Calculations on InVBr3 (Cmcm) with r2SCAN+rVV10 yield a maximum local magnetic moment of 2.46 Bohr magnetons, a net magnetization of 0.00 T and a ferromagnetic stabilization energy relative to the lowest competing magnetic order of -140.4 meV per magnetic atom.

With DFT-r2SCAN, we obtain for NaFe<sub>3</sub>O<sub>5</sub> (C2/m, No. 12) a maximum local magnetic moment of 3.88 Bohr magnetons, a net magnetization of 0.00 T and a ferromagnetic stabilization energy relative to the lowest competing magnetic order of -255 meV per magnetic atom.